First-principles data

Formula  System  Theory  Remark  Result
H-substituted C54-TiSi<sub>2</sub>(111) (Si-terminated, one Si → H, site depth 0.6 Å)  axes a < b < c, H sits at the side of the vacancy, whose formation is included  rev-vdW-DF2  this method missed its lab check on pure metals; the clean surface is partly reconstructed  substitution energy (H taken from gaseous ½ H2, Si returned to solid Si) 0.87 eV; segregation energy (from the like site 4.4 Å deep, negative if this site is favored) -1.01 eV
O substituting for one Si atom in the outermost atomic layer of Si-terminated IrSi(011)  shortest axis b, longest axis c, oxygen relaxes out of the lattice site  rev-vdW-DF2  this method missed its lab check on pure metals; a whole plane shifted sideways, so it may depend on the slab's size  substitution energy (O taken from gaseous H2O minus H2, Si returned to solid Si) 2.92 eV; segregation energy (from the like site 4.5 Å deep, negative if this site is favored) -1.83 eV
one Pt-for-Si substitution 4.4 Å deep in tetragonal MoSi<sub>2</sub>(112) with Si termination  -  rev-vdW-DF2  this method missed its lab check on pure metals  substitution energy (Pt taken from solid Pt, Si returned to solid Si) 2.12 eV
Ru(10-10) slab with a single Pt-for-Ru substitution at 0.7 Å depth  -  RPBE on rescaled rev-vdW-DF2 geometries  the same calculation in rev-vdW-DF2 missed its lab check on pure metals  substitution energy (Pt taken from solid Pt, Ru returned to solid Ru) -0.42 eV; segregation energy (from the like site 4.6 Å deep, negative if this site is favored) -0.36 eV
Ti_Ni defect 4.2 Å beneath the Al/Ni-terminated (110) surface of NiAl  -  r2SCAN+rVV10 on rescaled rev-vdW-DF2 geometries  the same calculation in rev-vdW-DF2 missed its lab check on pure metals  substitution energy (Ti taken from solid Ti, Ni returned to ferromagnetic solid Ni) 1.77 eV
Br-doped Rh(111) (one substitutional Br in the topmost layer)  relaxed Br position: off-site  RPBE on rescaled rev-vdW-DF2 geometries  the same calculation in rev-vdW-DF2 missed its lab check on pure metals; metastable, as the impurity lies lower away from the site  substitution energy (Br taken from gaseous HBr minus ½ H2, Rh returned to solid Rh) 0.07 eV; segregation energy (from the like site 4.3 Å deep, negative if this site is favored) -3.61 eV
substitutional O at a top-layer Si site of Co/Si-terminated CoSi(100)  relaxed O position: off-site  RPBE on rescaled rev-vdW-DF2 geometries  the same calculation in rev-vdW-DF2 missed its lab check on pure metals; the clean slab may be magnetic  substitution energy (O taken from gaseous H2O minus H2, Si returned to solid Si) 2.34 eV
B in place of one Al atom 5.3 Å below the Al-terminated Al3Ta(110) surface  -  r2SCAN+rVV10 on rescaled rev-vdW-DF2 geometries  the same calculation in rev-vdW-DF2 missed its lab check on pure metals  substitution energy (B taken from gaseous BH3 minus 3/2 H2, Al returned to solid Al) 1.35 eV
Ge-doped Mo(110) (one substitutional Ge in the topmost layer)  -  RPBE on rescaled rev-vdW-DF2 geometries  the same calculation in rev-vdW-DF2 missed its lab check on pure metals  substitution energy (Ge taken from solid Ge, Mo returned to solid Mo) -1.44 eV; segregation energy (from the like site 4.4 Å deep, negative if this site is favored) -1.55 eV
NiSi(111) slab with one Nb atom substituted at the Ni site 4.0 Å below its Ni/Si-terminated surface  c > a > b cell setting  rev-vdW-DF2  this method missed its lab check on pure metals  substitution energy (Nb taken from solid Nb, Ni returned to ferromagnetic solid Ni) 1.65 eV
CoSi<sub>2</sub>(110) slab with one I atom substituted at the Co site 3.8 Å below its Co/Si-terminated surface  -  rev-vdW-DF2  this method missed its lab check on pure metals  substitution energy (I taken from gaseous HI minus ½ H2, Co returned to ferromagnetic solid Co) 4.81 eV
Mo-doped Cu(100) (one substitutional Mo in the topmost layer)  -  r2SCAN+rVV10 on rescaled rev-vdW-DF2 geometries  the same calculation in rev-vdW-DF2 missed its lab check on pure metals; magnetic, but relaxed without spin  substitution energy (Mo taken from solid Mo, Cu returned to solid Cu) 2.64 eV; segregation energy (from the like site 5.4 Å deep, negative if this site is favored) 0.79 eV
O_Ru in RuSi(110) (CsCl type, Ru/Si termination, depth 2.2 Å)  relaxed O position: off-site  RPBE on rescaled rev-vdW-DF2 geometries  the same calculation in rev-vdW-DF2 missed its lab check on pure metals; metastable, as the impurity lies over 1 eV lower away from the site  substitution energy (O taken from gaseous H2O minus H2, Ru returned to solid Ru) 3.69 eV; segregation energy (from the like site 4.2 Å deep, negative if this site is favored) -0.35 eV
Mo_Ni substitutional defect 3.8 Å beneath the Ni-terminated (100) surface of δ-Ni<sub>2</sub>Si  c > a > b cell setting  rev-vdW-DF2  this method missed its lab check on pure metals; the clean slab may be magnetic  substitution energy (Mo taken from solid Mo, Ni returned to ferromagnetic solid Ni) 1.39 eV
Pt substituting for one Si atom in the outermost atomic layer of Si-terminated Mo<sub>3</sub>Si(110)  -  rev-vdW-DF2  this method missed its lab check on pure metals  substitution energy (Pt taken from solid Pt, Si returned to solid Si) 1.18 eV; segregation energy (from the like site 3.2 Å deep, negative if this site is favored) 0.47 eV
substitutional S at the Ti site 1.3 Å below the Al-terminated γ-TiAl(110) surface  orientation given in four-atom-cell notation  RPBE on rescaled rev-vdW-DF2 geometries  the same calculation in rev-vdW-DF2 missed its lab check on pure metals  substitution energy (S taken from gaseous H2S minus H2, Ti returned to solid Ti) 0.35 eV; segregation energy (from the like site 4.2 Å deep, negative if this site is favored) -0.33 eV
Br in place of one Ir atom 4.4 Å below the Ir(111) surface  -  RPBE on rescaled rev-vdW-DF2 geometries  the same calculation in rev-vdW-DF2 missed its lab check on pure metals  substitution energy (Br taken from gaseous HBr minus ½ H2, Ir returned to solid Ir) 5.33 eV
substitutional Si at the Ru site 4.3 Å below the Al-terminated RuAl(100) surface  -  r2SCAN+rVV10 on rescaled rev-vdW-DF2 geometries  the same calculation in rev-vdW-DF2 missed its lab check on pure metals  substitution energy (Si taken from solid Si, Ru returned to solid Ru) 0.62 eV